DFT results

Crystal; Space group; Case; Method; Remark; E_surf [J/m^2]
V3Ru2; P4/mmm; (110) surface, 4.2 Å film; HSE06; doubtful: it includes the strain energy of another functional's geometry; 2.77
Li2TlAsS4(100) surface; #121; 9.9 Å thick; TM; doubtful: it includes the strain energy of another functional's geometry; 0.35
Sc2In2GaN5; C2/m; (110) surface, 12.1 Å film; PBEsol; -; 2.01
TaCo3(10-10) surface; #194; 8.8 Å thick; SOGGA; doubtful: it includes the strain energy of another functional's geometry; 3.33
CeCoGe3(100) surface; #107; 4.3 Å thick; HSE06; doubtful: it includes the strain energy of another functional's geometry; 1.22
Ba2YTaO6; I4/m; (100) surface, 11.8 Å film; MS1; doubtful: it includes the strain energy of another functional's geometry; 1.06
RbInPo(110) surface; #63; 8.9 Å thick; PBEsol; -; 0.34
CsCl-type LaAg; Pm-3m; (110) surface, 8.0 Å film; r2SCAN+SOC; -; 0.83
MgNbZn2(110) surface; #123; 8.3 Å thick; LDA; doubtful: it includes the strain energy of another functional's geometry; 1.55
LaRhP(11-20) surface; #194; 4.1 Å thick; r2SCAN; -; 1.39
SrMnPdAs2(100) surface; #119; 4.2 Å thick; r2SCAN; -; 0.78
Sr2Ga3(001) surface; #63; 4.3 Å thick; MACE-MPA-0 (machine-learned potential); -; 0.66
Mg3Y3PtPd2; P-62m; (10-10) surface, 12.6 Å film; WC; doubtful: it includes the strain energy of another functional's geometry; 1.36
TiPt3(100) surface; #139; 7.8 Å thick; PBEsol; -; 2.60
HfTiNi2; P21/m; (010) surface, 9.9 Å film; LDA; doubtful: it includes the strain energy of another functional's geometry; 2.40
CuSbSe(010) surface; #62; 10.2 Å thick; MACE-MPA-0 (machine-learned potential); -; 0.27
Mg2CdHgSe4; Cm; (010) surface, 4.3 Å film; PET-OMat-S (machine-learned potential); -; 0.26
IrSiTe; P21/c; (010) surface, 12.5 Å film; PBEsol; -; 1.55
anti-PbCl2-type Rb2Te(010) surface; -; 5.5 Å thick; HSE06; -; 0.15
Mg6PtAg2; P-3m1; (10-11) surface, 3.7 Å film; SevenNet-l3i5 (machine-learned potential); -; 0.73
AgSn; I4/m; (110) surface, 15.0 Å film; HSE06; doubtful: it includes the strain energy of another functional's geometry; 0.42
BaAlGeF(101) surface; #129; 15.5 Å thick; PBEsol; -; 0.70
Mg2Zn3S4Se(010) surface; #8; 3.9 Å thick; r2SCAN+D3(BJ)-ATM+SOC; doubtful: it includes the strain energy of another functional's geometry; 0.56
LaRh2(10-10) surface; #194; 4.6 Å thick; r2SCAN+SOC; doubtful: it includes the strain energy of another functional's geometry; 1.46
V3AsN; Cmcm; (110) surface, 8.8 Å film; PBEsol; -; 2.12
Y5CuGa4(101) surface; #123; 10.2 Å thick; r2SCAN; -; 1.40
HgSe; Pmmn; (001) surface, 12.8 Å film; PET-OMAD-S (machine-learned potential); -; 0.27
tetragonal BaO2(100) surface; -; 20.8 Å thick; LDA; doubtful: it includes the strain energy of another functional's geometry; 1.16
ErMn2Si2(100) surface; #139; 3.8 Å thick; r2SCAN; doubtful: it includes the strain energy of another functional's geometry; 1.72
CdZn3Se2Te2(11-20) surface; #160; 10.5 Å thick; PBEsol; -; 0.32
CdSe(001) surface; #136; 8.6 Å thick; r2SCAN+D3(BJ)-ATM+SOC; doubtful: it includes the strain energy of another functional's geometry; 0.46
Hf3AuCu2Zn3; P-62m; (10-10) surface, 6.0 Å film; optB88-vdW; doubtful: it includes the strain energy of another functional's geometry; 2.55